[VASP (PBEsol with hybrid band edges)] magnesium-doped CuScO2 with a dopant concentration of 10^19.6 cm⁻³, annealed at 350 °C after growth at 350 °C, an anion share of 1, a copper share of 1 and a hydrogen partial pressure of 10^−0.5 bar (remark: hydrogen from H2 or its compound with the anion, whichever gives it the lower chemical potential): thermal ionisation energy of the acceptor = 0.256 eV